Simulation summary

formula, symmetry, functional, remark, energy of mixing from Sr2CaSnTe4 and Sr2CaSnSe4 in the P2/m structure [meV/atom]
SnCaSr2Te2Se2, P2/m, HISS, doubtful: it includes the strain energy of another functional's geometry, 51.88